## tetragonal MgCs3H5 (I4/mcm, #140)
the Bethe-Salpeter equation (on r2SCAN's bands) results
Eb^BSE (lowest singlet exciton): 0.534 eV
energy difference ΔE between the first non-dark singlet state and the lowest singlet state: 52 meV

## C15 Mg2La(210) surface (Fd-3m, #227)
r2SCAN results
γ_surf: 0.95 J m-2

## hexagonal ordered Hf0.25Ti0.75 (P63/mmc, #194)
r2SCAN results
formation energy: 0.03 eV per atom

## triclinic NbBa3O6 (P1, #1)
r2SCAN results
remark: the magnetic order is undecided
net magnetization: 0.10 Bohr magnetons per atom

## orthorhombic V2SrO5 (Pmmn, #59)
r2SCAN results
density: 4.21 g/cc
formation energy ΔEcp relative to the most competing phases: 5 meV/atom
cohesive energy Ec: 6.08 eV per atom

## rhombohedral Hf7Ca2O16 (R-3, #148), temperature: 300, grain: 20, mass of: Ca, mass: 87.6
Boltzmann equation in the hybrid HSE06, with Ca's mass set to 87.6 results
direction-averaged κL (20 nm grains, 300 K, HSE06 phonon BTE, one element's mass modified): 2.05 W/(m K)

## orthorhombic AlSc3B4 (Pmmm, #47)
phonons alone in r2SCAN, at 300 K results
r2SCAN electron mean free path at 300 K, including any spin-orbit correction: 12.3 nm
resistivity due to electron-phonon scattering at 300 K: 16.02 μΩ·cm

## triclinic SnTi4O10 (P-1, #2)
r2SCAN results
net magnetization: 0.00 Bohr magnetons per atom

## Pd5CdSb (P4/mmm)
r2SCAN results
net magnetization: 0.00 Bohr magnetons per atom

## Sc5Al2O2 (Imma)
isotropic Eliashberg theory in r2SCAN results
r2SCAN superconducting transition temperature from isotropic Eliashberg theory including any spin-orbit correction: 0.0 K

## rhombohedral KScC2O6 (R-3, #148)
r2SCAN results
lattice thermal conductivity along the a axis at 300 K from the Boltzmann transport equation with r2SCAN: 2.48 W/(m K)
r2SCAN lattice thermal conductivity κL in the b direction at 300 K from the phonon Boltzmann equation: 2.48 W/(m K)
phonon thermal conductivity along the c axis at 300 K from r2SCAN Boltzmann transport calculations: 0.79 W/(m K)
phonon MFP at 50% of cumulative κL at 300 K from the Boltzmann transport equation with r2SCAN: 5.5 nm
κL (avg., isotopically pure, 300 K, r2SCAN-BTE): 1.92 W/(m K)
4-phonon to total scattering rate ratio for heat-carrying modes (phonon BTE, r2SCAN, 300 K): 35.7 %

## rhombohedral Co2Lu5B6 (R-3m, #166)
r2SCAN results
width of the hyperbolic energy window: 0.00 eV
chroma √(a*² + b*²): 5
color coordinate L*: 75
a* (redness/greenness): -3
yellowness (b*): -3
minimum principal-axis plasma energy ħω_p,min: 1.57 eV